First-principles data

Formula; Space group; System; Method; Remark; Principal ²⁰⁷Pb hyperfine value (smallest in size) [MHz]; Principal ²⁰⁷Pb hyperfine value (middle in size) [MHz]; Principal ²⁰⁷Pb hyperfine value (largest in size) [MHz]
α-quartz silicon(IV) oxide; P3_221; lead-for-silicon substitution, charge +1, spin 1/2, about C1 symmetry, nucleus: Pb with 4 O at 1.97 to 2.21 Å, part of the defect, 2.21 Å from the atom with the most spin; HSE06; "HSE06, which gave the structure, may spread the hole too far; the isotropic part lacks core polarization"; -31.6; -35.8; -77.2